Calculated properties

Task: estimate the DFT-HSE06 result for a neutral Fe vacancy (V(Fe)) in FeMgO5P (space group P1) (32-site supercell, all Δμ = 0 relative to the elemental phases) (remark: doubtful: it includes the strain energy of another functional's geometry).
Answer: E_f 8.19 eV

Task: estimate the DFT-r2SCAN result for a neutral La vacancy (V(La)) in AsLaORh (space group P4/nmm) (32-site supercell, all Δμ = 0 relative to the elemental phases).
Answer: E_f 6.38 eV

Task: estimate the r2SCAN+SOC result for a neutral In vacancy (V(In)) (4-fold site) in Ba2Ga4In3Zn (space group P-4m2) (30-site supercell, all Δμ = 0 relative to the elemental phases) (remark: doubtful: it includes the strain energy of another functional's geometry).
Answer: E_f 1.29 eV

Task: estimate the DFT-r2SCAN result for a neutral Ga vacancy (V(Ga)) in AgGaSr2 (space group P4/mmm) (32-site supercell, all Δμ = 0 relative to the elemental phases).
Answer: E_f 0.68 eV